Within DFT-r2SCAN, Hf3MnN in No. 63 is found to have a formation energy per atom of -0.8 eV atom⁻¹.
Within DFT-r2SCAN, CuLa4Pt3 in No. 25 is found to have a formation energy per atom of -1.0 eV atom⁻¹.
YNbPt6 in P4/mmm was studied in DFT-r2SCAN, where its formation energy per atom equals -0.9 eV atom⁻¹.
HfPt6Zn5 in No. 65 was studied in DFT-r2SCAN, where its formation energy per atom equals -0.7 eV atom⁻¹.
Within DFT-r2SCAN, Ba2Sr3Ge4 in P21/c is found to have a formation energy per atom of -0.7 eV atom⁻¹.
Mg2Ag8Sn in C2/m was studied in DFT-r2SCAN, where its formation energy per atom equals -0.1 eV atom⁻¹.
Within DFT-r2SCAN, FeRh5 in No. 65 is found to have a formation energy per atom of -0.1 eV atom⁻¹.
Cl2F4Tl2W in No. 12 was studied in r2SCAN+U, where its formation energy per atom equals -2.0 eV atom⁻¹.
Within DFT-r2SCAN, BaF6Te in No. 14 is found to have a formation energy per atom of -3.0 eV atom⁻¹.
C5Ca4CoNi2 in No. 12 was studied in DFT-r2SCAN, where its formation energy per atom equals -0.2 eV atom⁻¹.
Within DFT-r2SCAN, BaGaO5Pa in No. 15 is found to have a formation energy per atom of -3.2 eV atom⁻¹.
Cs2Mo15S19 in No. 167 was studied in DFT-r2SCAN, where its formation energy per atom equals -0.9 eV atom⁻¹.
Within DFT-r2SCAN, BS6Y3 in No. 36 is found to have a formation energy per atom of -1.9 eV atom⁻¹.
La2MgO12Ra2Ti3 in No. 166 was studied in DFT-r2SCAN, where its formation energy per atom equals -3.4 eV atom⁻¹.
Nb2O8Rb3Tm in No. 164 was studied in DFT-r2SCAN, where its formation energy per atom equals -2.9 eV atom⁻¹.
BiSb2Sc4Te in No. 10 was studied in r2SCAN+rVV10, where its formation energy per atom equals -1.1 eV atom⁻¹.
AgPH2Se2 in C2/m was studied in r2SCAN+rVV10, where its formation energy per atom equals -0.1 eV atom⁻¹.
Ti2Zn17 in R-3m was studied in DFT-r2SCAN, where its formation energy per atom equals -0.1 eV atom⁻¹.
Within DFT-r2SCAN, CV2Zn in No. 194 is found to have a formation energy per atom of -0.4 eV atom⁻¹.
Within DFT-r2SCAN, Hf3Pd2Zn4 in No. 12 is found to have a formation energy per atom of -0.4 eV atom⁻¹.
Within DFT-r2SCAN, Pt2SbSn in No. 187 is found to have a formation energy per atom of -0.5 eV atom⁻¹.
Ca8Cu2In in No. 12 was studied in DFT-r2SCAN, where its formation energy per atom equals -0.1 eV atom⁻¹.
Co2Mn3O24P6Sn in No. 1 was studied in r2SCAN+U, where its formation energy per atom equals -2.2 eV atom⁻¹.
Within DFT-r2SCAN, CuMg3Rh in No. 63 is found to have a formation energy per atom of -0.3 eV atom⁻¹.
Within DFT-r2SCAN, Ni3Zn2As in R-3m is found to have a formation energy per atom of -0.2 eV atom⁻¹.
Within DFT-r2SCAN, B2O6Rb2Th in No. 166 is found to have a formation energy per atom of -2.9 eV atom⁻¹.
Sr2BiIrO6 in R-3 was studied in DFT-r2SCAN, where its formation energy per atom equals -1.9 eV atom⁻¹.
Ag2Ca2Sr in No. 139 was studied in DFT-r2SCAN, where its formation energy per atom equals -0.2 eV atom⁻¹.
CoMo4Zr9 in No. 194 was studied in DFT-r2SCAN, where its formation energy per atom equals -0.1 eV atom⁻¹.
Co3Mo2Rh3 in No. 6 was studied in DFT-r2SCAN, where its formation energy per atom equals -0.1 eV atom⁻¹.
Within r2SCAN+rVV10, C3H11AlOSi in No. 15 is found to have a formation energy per atom of -0.5 eV atom⁻¹.
Within r2SCAN+rVV10, AuBi2Pt in No. 164 is found to have a formation energy per atom of -0.2 eV atom⁻¹.